At the r²SCAN+rVV10 level, a surface Cu atom (bonded to 9 Cu, and to O of the adsorbate; 0.1 Å above the adsorbate-free surface's top heavy atom; one of 2 alike) beside intact adsorbed Ti(OMe)4 on bare Cu(111) slab (coverage = 1.14/nm2) shows a smallest bonded Cu–Cu distance of 2.52 Å, a longest Cu–Cu bond length of 2.59 Å and a Cu–O bond length to the adsorbate of 2.11 Å.